Computed values

According to HSE06 (partly with r²SCAN force constants) + T-matrix, As on Al's site in wurtzite AlN [P63mc] (charge -1, 1 unpaired electron) (remark: not checked against measurements; the defect's scattering is probably a little low; a charged defect's resonance can depend on the cell's size; leaves out scattering by the defect's spin or reorientation; from a small supercell, whose images affect the defect strongly) has a lowest phonon resonance frequency (sharp or broad resonance) in the scattering phase shifts of 3.1 THz.
At the r²SCAN+rVV10//rev-vdW-DF2 level, CCHCHCC adspecies on the Si termination of Mo5Si3(110) (remark: the same calculation in rev-vdW-DF2 missed its lab check) shows a formation energy relative to CH4(g) and H2(g) of 7.52 eV.
According to r²SCAN+rVV10, MgCp2 adsorbed on hydroxylated rutile SnO2(110), with 4.7 terminal OH and 4.7 bridging OH per nm² (adsorbed as the whole molecule, 0.78 per square nanometre) (remark: not checked against measurements; partly dissociated, with a bond stretched by over 18%; the gap nearly closes, so it's sensitive to the cell and method; depends on the slab's thickness) has an adsorbate binding energy Eb (more negative = stronger binding) of -1.03 eV.
At the LAK on r²SCAN geometries level, a Zn atom (bonded to 4 O; 3.11 Å from the defect) at interstitial H (charge +1; as a hydroxyl; nearest metals Zn at 2.4 Å, Zn at 2.4 Å, Zn at 2.6 Å, In at 2.6 Å and In at 2.9 Å) in In-Zn-O in the amorphous phase (In:Zn at. ratio 1:3) (remark: such values missed their lab check; a learned potential made the glass) shows a ⁶⁷Zn quadrupolar coupling constant C_Q of 13.0 MHz.
According to ωB97M-V/SMD//B3LYP-D4, the first transition state in the aqueous cleavage of the Si-C bond of SiF3-CH2Si(OH)3 (a cluster model of SiC or SiCO) by acid hydrolysis with H3O⁺ (3 further explicit waters, etchant at 1 mol/L, associative path; at this point: Si-O forms and H transfer) has a Si-C WBO (bond to leaving group) of 0.76, a charge of the central Si in Knizia's intrinsic atomic orbital scheme of 1.97 e, an IAO charge q(C) of the leaving atom of -1.19 e and a Wiberg bond index of the forming Si–O bond of 0.26.
At the PBEsol ΔSCF on r²SCAN+rVV10 geometries level, a surface Cu atom (bonded to 9 Cu, and to Sc of the adsorbate; level with the adsorbate-free surface's top heavy atom) beside intact adsorbed ScCp3 on bare Cu(111) slab (θ = 1.14 nm⁻²) (remark: its lab check passed, but had no case like this; partly dissociated, with a bond stretched by over 18%) shows a Cu 2p3/2 BE (vs. EF, one-point calibration to experiment) of 932.64 eV and an EB(Cu 2p3/2) − EB(substrate Cu 2p3/2) of -0.18 eV.
According to optB88-vdW//rev-vdW-DF2, the reaction ScCp2Cl* → Sc(cyclo[CCHCHCHCH])CpCl* + H* on Al/Sc-terminated Al3Sc(111) precovered with 15.3 Al per nm² (in-plane cell area 2.03 nm²) (remark: the same calculation in rev-vdW-DF2 missed its lab check on clean surfaces' barriers; the surface itself rearranges; it binds differently on the clean surface) has a transition-state destabilisation relative to the clean surface, both energies referenced to the gas (positive = less stable) of 0.46 eV.
According to RPBE at r²SCAN's lattice, Ti on Si's site next to interstitial C in 4H-SiC [P63mc] (4H polytype, charge -1, Cs symmetry, local vibrational mode: the 2nd highest of 3, an asymmetric Si-C-Ti stretch) (remark: may lie within the host's longitudinal optical band) has a wave number within the harmonic approximation of 981 cm^-1.
According to PBEsol on rescaled r²SCAN geometries, iodine trapped by the silicon vacancy in cobalt silicide CoSi [P213, cubic] (remark: not checked against measurements; the small cell strains the interstitial, raising its energy) has a log10 of the vacancy concentration per host atom required to trap 50% of the I at 100 °C of -116.2, a log10 of the vacancy concentration per host atom required to trap 50% of the I at 400 °C of -64.2 and a log10 of the vacancy concentration per host atom required to trap 50% of the I at 800 °C of -40.2.
According to harmonic transition-state theory on RPBE//rev-vdW-DF2, the reaction Ru(cod)(CO)3* → Ru(CO)3* + cod* on Ru(0001) precovered with 1.3 cod per nm² (1.59 nm² cell, cod: 1,5-cyclooctadiene) (remark: an adsorbed state may be short-lived; only an estimate, as no saddle converged; may be too fast, as any rise to the separated fragments isn't counted) has a log₁₀ of the forward rate constant kf (s⁻¹) at 200 °C of -13.8, a log₁₀ of the forward rate constant kf (s⁻¹) at 300 °C of -8.6 and a log₁₀ of the forward rate constant kf (s⁻¹) at 400 °C of -4.9.
According to r²SCAN+rVV10, polar Pca2₁ HfO2 containing Ho on 12.5% of cation sites together with compensating O-site vacancies on 3.12% of O sites (zero stress, single Hf28Ho4O62 SQS, single domain, axis 1 ∥ long axis, axis 3 ∥ P (fluorite reference)) (remark: not checked against measurements) has an e33 of -0.73 C m⁻², an e31 of -0.10 C m⁻², an e32 of -1.06 C m⁻², an e15 of 0.24 C m⁻² and an e24 of 0.66 C m⁻².
At the r²SCAN+rVV10 level, the reaction O-Ta(NMe2)4* + H2O + H2O → O-Ta(NMe2)3(OH)* + HNMe2 + H2O (co-reactant's ligand exchange; following O-H* + Ta(NMe2)5 → O-Ta(NMe2)4* + HNMe2; the grafted Ta is bonded to one O of the surface) on α-cristobalite SiO2(101) slab with 4.9 single Si–OH groups per square nanometer of surface (in-plane supercell area of 1.63 nm²) (remark: this method missed its lab check on barriers; a barrierless path may exist) shows an E(TS) − E(adsorbed reactants) of 0.14 eV, a transition-state energy relative to the separated reactants of -1.12 eV, a reverse barrier from the adsorbed products of 0.76 eV and an overall activation energy (maximum energy increase from any state to any later state, including desorption) of 1.46 eV.